Calculated properties

compound; case; method; remark; result
hexafluoroacetylacetone (enol form) adsorbed on clean Al(111); 0.91 intact molecules per nm²; r²SCAN+rVV10; this method missed its lab check; adsorption energy (negative if bound) -1.80 eV
splitting of Ni(CO)* into Ni* and CO* on Si-terminated NiSi2(111) precovered by 10.4 Si per square nanometre; 1.15 nm² of surface per periodic cell; optB88-vdW//rev-vdW-DF2; "the same calculation in rev-vdW-DF2 missed its lab check on clean surfaces' barriers; the surface itself rearranges; it binds differently on the clean surface; the clean surface's value is doubtful"; coverage-induced shift of the transition-state energy from its clean-surface value, both relative to the gas phase 0.24 eV
net reaction WF6 (gas) + 2 (CH3)2NNH2 (gas) ⟶ W (solid) + 2 CH3NCH2 (gas) + N2 (gas) + 6 HF (gas); -; rev-vdW-DF2; this method missed its lab check, putting depositions too far uphill; "reaction energy from total electronic energies 3.87 eV; free energy of reaction, ΔGr, at 200 °C and a partial pressure of 1 bar for each gas -0.81 eV; free energy of reaction, ΔGr, at 300 °C and a partial pressure of 1 bar for each gas -1.68 eV; free energy of reaction, ΔGr, at 400 °C and a partial pressure of 1 bar for each gas -2.57 eV"
bare Rh(111) surface; ordered monolayer of the carboxylic acid C13H23F3O2 (R-COOH → RCOO* + ½ H2, R = 12,12,12-trifluorododecyl), 3.22 molecules/nm², 1 per cell; r²SCAN+rVV10 on rev-vdW-DF2 geometries; "this kind of calculation missed its lab check; such changes were mostly too negative"; work function shift ΔΦ on coating -0.73 eV
2×1-reconstructed Ge(001), otherwise H-terminated; "reaction Si2H5* + H* → SiH2* + SiH4(g) (elimination from an adsorbed fragment; the group's SiH3 leaves with the other site's H, and its Si atom bonds to that site) at the two atoms of one dimer (Ge-Si2H5 and Ge-H), cell cross-section 2.56 nm² parallel to the surface"; HSE06-D3(BJ)//r²SCAN+rVV10 with a ωB97M-V cluster correction; not checked against measurements; "reaction energy including product desorption 1.29 eV; energy change of reaction up to the adsorbed products 0.96 eV; E_des of the gaseous product 0.33 eV"
bare Ni(111) surface; ordered monolayer of the phosphonic acid C11H25O3P (R-PO(OH)2 → RPO3H* + ½ H2, R = undecyl); rev-vdW-DF2; this kind of calculation missed its lab check; packing density with the lowest energy per molecule among 3.21, 3.85 and 4.81 4.81 molecules/nm²
a Si dangling bond (backed by two Si and one O) near the interface of HfO2/SiO2 on Si(001) (model 2); 0.5 Å into the Si from interface 1, the upper (001) face of Si against SiO2, total charge 0, reaction: Si• + H2O → Si-OH + H; LC-ωPBE; "one path at one site in one model; the released atom ends up bonded, not free; not checked against measurements"; "initial-state energy on the reaction path, measured from the bare neutral dangling bond and isolated H2O -0.12 eV; transition-state energy, ETS, with the bare neutral dangling bond and H2O in the gas phase as the energy zero 0.44 eV; final-state energy on the reaction path, measured from the unreacted neutral dangling bond and isolated H2O -1.90 eV"
A-type lanthanum oxide; point defect Fe_La; r2SCAN; -; "net atomic charge of Fe from Bader analysis, defect charge state +3 1.90 e; net atomic charge of Fe from Bader analysis, defect charge state +2 1.85 e; net atomic charge of Fe from Bader analysis, defect charge state +1 1.79 e; net atomic charge of Fe from Bader analysis, defect charge state 0 1.71 e; net atomic charge of Fe from Bader analysis, defect charge state -1 1.28 e; net atomic charge of Fe from Bader analysis, defect charge state -2 0.76 e"
amorphous InGaO_x (In/Ga = 3/1); "O atom (bonded to 3 In; 3.99 Å from the defect) at an O vacancy (charge +2; the missing O was bonded to 3 In and 1 Ga; nearest metals In at 2.2 Å, Ga at 2.2 Å, In at 2.3 Å, In at 2.5 Å and In at 3.3 Å)"; r2SCAN; "not checked against measurements; a learned potential made the glass; the structure isn't a minimum in HSE06; without the cell's charged background, about 0.2 eV higher per unit of positive charge; with the core hole its sign may differ"; "initial-state ΔBE(O 1s) vs. the O mean in the defect-free film -0.44 eV; initial-state O 1s core-level binding energy shift relative to the same atom in the defect-free structure -0.12 eV"
amorphous mixed oxide of indium, gallium and zinc in the atomic proportions 2:1:3; "Zn atom (bonded to 4 O; 3.67 Å from the defect) at an O vacancy with one H 3.7 Å away (charge +1; as H on metal; the missing O was bonded to 3 In and 2 Zn; the metals nearest to the vacant site are Zn at 2.2 Å, In at 2.2 Å, In at 2.3 Å, In at 2.5 Å and Zn at 2.5 Å)"; r2SCAN; "not checked against measurements; a learned potential made the glass; without the cell's charged background, about 0.2 eV higher per unit of positive charge; with the core hole its sign may differ"; "initial-state ΔBE(Zn 1s) vs. the Zn mean in the defect-free film 0.24 eV; initial-state Zn 1s core-level binding energy shift relative to the same atom in the defect-free structure 0.13 eV"
Pr-doped monoclinic Hf0.5Zr0.5O2 (P21/c) with Pr on 6.25% of cation sites and charge-compensating vacancies on 1.56% of O sites; fully relaxed, single Hf15Zr15Pr2O63 SQS; LDA; -; "⟨ε^S⟩, static relative permittivity 18.6; lowest principal static κ at fixed strain 15.4; middle principal static relative permittivity at fixed strain 19.3; largest principal static dielectric constant at fixed strain 21.0"
surface step SiH3CH3(ads) → CH3(ads) + SiH3(ads) on RuSi(110) (CsCl type, Ru/Si termination) with 14.4 preadsorbed Si per nm²; 0.97 nm² of surface per periodic cell; harmonic transition-state theory on optB88-vdW//rev-vdW-DF2; the same calculation in rev-vdW-DF2 missed its lab check on clean surfaces' barriers; "log10(k1/s⁻¹), forward step, T = 200 °C -10.3; log10(k1/s⁻¹), forward step, T = 300 °C -6.6; log10(k1/s⁻¹), forward step, T = 400 °C -3.9; base-10 logarithm of the reactive sticking coefficient at 300 °C -18.3"